reactant complex of the gas-phase protolysis Mo((CH3)3CN)2Cl2 + CH3OH → Mo((CH3)3CN)2(CH3O)Cl + HCl, spin singlet by ωB97X-D3(BJ) → entropy at 298 K and 1 bar relative to the separated reactants -167.9 J/(mol K), total Hirshfeld charge on the first reactant's atoms -0.14 e
α-cristobalite SiO2(101) with 4.9 single silanols per nm², C atom (in C4H12NO3Si; bonded to 2 H, N and C; one of 2 alike) of the adsorbed product of the step O-SiH2(NEt2)* + O3 → O-SiH(NEt2)(OOOH)* (earlier: SiH2(NEt2)2 binds at O-H and loses NEt2 as HNEt2), coverage 0.61 per nm² by r2SCAN ΔSCF on r2SCAN+rVV10 geometries (remark: its lab check passed, but had no case like this; the product may have lower forms) → core-level C 1s binding energy (from the vacuum level of the adsorbate-free surface, calibrated to one measured line) 291.15 eV
orthorhombic RhSi (space group Pnma), germanium impurity atoms dissolved, chemical potentials bounded by the elemental phases or spontaneous vacancy formation, competing compounds not considered by RPBE on r2SCAN geometries (remark: the same calculation in r2SCAN missed its lab check) → equilibrium activation energy of diffusion by Si vacancies, from its most stable site (Rh-rich) 2.10 eV, equilibrium activation energy of diffusion by Si vacancies, from its most stable site (Si-rich) 3.68 eV
atomic H adsorbed on Al-terminated θ-CuAl2(001) precovered with 2.2 hfac per nm², 1.83 nm² cell, hfac: hexafluoroacetylacetonate by optB88-vdW//rev-vdW-DF2 (remark: the same calculation in rev-vdW-DF2 missed its lab check on clean surfaces; the layer rearranges into a lower form than its reference; the search may have missed a lower arrangement of the layer) → formation energy (against H2(g)) -0.18 eV
β-Ga2O3, Be–Si defect pair (Be_Ga–Si_Ga), charge state 0, 4-fold coordinated Ga site, C1 symmetry by r2SCAN meta-GGA → mean distance from Si to 4 O neighbours (for the defect's Si) 1.657 Å, mean distance from Be to 2 O neighbours (for the defect's Be) 1.657 Å, net spin moment 0 μB
YF3 (010) surface, ligand transfer F* + HCl → Cl* + HF, which hands Cl to a top Y atom (originally bonded to 8 F), lateral cell area of 1.66 nm² by r2SCAN+rVV10 → Bader charge of the reacting Y atom at the transition state 2.42 e, Bader charge of the reacting F atom at the transition state -0.76 e, Bader charge of the reacting H atom at the transition state 0.63 e, Bader charge of the reacting Cl atom at the transition state -0.66 e
polar o-ZrO2 co-doped with cation-site V (6.25%) and anion-site N (3.12%), fully relaxed at zero stress, one Zr30V2O62N2 special quasirandom structure, uniform switching path that exchanges the polar and spacer layers by DFT (PBEsol) (remark: the same calculation in r2SCAN+rVV10 missed its lab check; real films switch at far lower fields) → intrinsic coercive field from the path's steepest slope (forward) 8.4 MV/cm, intrinsic coercive field from the path's steepest slope (backward) 4.5 MV/cm
adsorbed Mn4 cluster on the basal plane of monolayer 1T-HfS2, most stable of the structures adsorbed flat by r2SCAN+rVV10 (remark: the flat form isn't level) → shortest Mn-Mn distance within the cluster 2.70 Å, shortest distance to a surface S atom 2.31 Å, net Bader charge on the cluster 2.36 e, net Hirshfeld spin moment on the cluster 1.2 μB, adhesion energy against the free cluster frozen in this shape (positive if bound) 5.55 eV